Calculated properties

r2SCAN+rVV10 run on Si(OEt)4 adsorbed on bare Ge(100), with buckled dimers (p(2×2)), coverage 0.78 per nm², intact finished: shortest bond length between an O atom of the adsorbate and an Ge atom of the surface = 2.11 Å, largest Δd(Si-O) on adsorption = 0.060 Å, largest Δd(C-O) on adsorption = 0.045 Å